Calculated properties

| formula | space group | system | expt. | theory | remark | result |
|---|---|---|---|---|---|---|
| AlBAs2 | #160 | - | - | optB88-vdW | - | calculated smallest direct gap 0.580 eV |
| Pb3HfTi2O9 | #25 | - | - | PBE | - | volume 13.9 Å³/atom |
| Ba2NbSnO6 | #123 | lattice parameters set to Pb2NbSnO6 values | - | PBE | - | mean distance to the nearest neighbour 2.210 Å; mean distance from the Ba site to its 12 nearest neighbours 2.924 Å |
| InNaO | P4/mmm | -1% biaxial strain in the (001) plane | - | PET-OMAD-S (machine-learned potential) | - | energy relative to the unstrained cell 1.123 meV/atom; mean in-plane stress, positive in tension -1.080 GPa |
| rutile germanium dioxide | #136 | - | - | PBE | - | energy relative to the P3221 structure -36.52 meV/atom |
| rhombohedral antimony triiodide | - | +1% biaxial (0001) strain at constant perpendicular cell length | unstrained SbI3 (R-3): band gap = 2.2 eV | PBE+D3(BJ) | - | calculated smallest direct gap 2.011 eV |
| wurtzite magnesium telluride | - | +3% biaxial (10-10) strain at constant perpendicular cell length | - | PBE | without LO-TO splitting | top optical phonon 237 cm-1 |
| Sr2BrI3 | P3m1 | - | - | SevenNet-l3i5+D3(BJ) (machine-learned potential) | - | elastic constant C44 4.82 GPa; Poisson's ratio (Hill average) 0.308 |
| CuPt-ordered InGaSb2 | - | (0001) in-plane biaxial strain of -0.75% | - | PET-OMat-S (machine-learned potential) | - | volume 33.0 Å³/atom |
| Ti2ZrSnO8 | #82 | +2.4% [001] uniaxial strain | - | PBE | - | calculated band gap 2.34 eV |
| Ba2AlTaO6 | Fm-3m | started as C2/m | - | PBEsol | - | energy relative to the Fm-3m structure 0.01 meV/atom; Poisson's ratio (Hill average) 0.252; longitudinal speed of sound in a polycrystal 6.406 km/s; transverse speed of sound in a polycrystal 3.690 km/s; elastic Debye temperature 525.6 K |
| TaNbC2 | #187 | (0001) in-plane biaxial strain of -0.8% | - | PBE | - | density of states within about 0.2 eV of the Fermi level 0.409 states/eV per atom; mean Fermi velocity 6.384 10⁵ m/s |